First-principles data

Formula	Space group	System	Functional	Remark	Result
(101) B11 AgTi surface	-	film thickness 13.5 Å	rMS-RPBEl	-	work function φ 3.9 eV
Ni2Si3	P63/mmc	Pt substituting for Ni, 1 in 12	SevenNet-l3i5 (machine-learned potential)	-	substitutional energy -0.2 eV
CoMo2B2	-	(100)-oriented film, around 11 Å in thickness	PBEsol	-	work function φ 4.5 eV
AuCuIn	-	(001) film, about 14 Å thick (on the ordered crystal's own axes), with Al for the outermost In	PBEsol	doubtful	density of states within about 0.2 eV of the Fermi energy 0.340 states/eV per atom
(110) MoV2Nb8 surface	C2/m, #12	film thickness 8.7 Å	r²SCAN+D3(BJ)	-	calculated band gap 0.0 eV
CaCsN3O6	R3, #146	neutral Cs_i defect, supercell of 44 atoms	r2SCAN	-	max. displacement of host atoms 1.250 angstrom
AlAu2Sr2	Fdd2, #43	-	BLYP	-	density of states within about 0.4 eV of the Fermi energy 0.579 states/eV per atom
Cr4ZnCuS8	I-4m2, #119	-	HSE06	-	density of states within about 0.4 eV of the Fermi energy 0.230 states/eV per atom; spin polarization P close to the Fermi level 67.04 %; max. atomic spin moment m_s 2.963 μB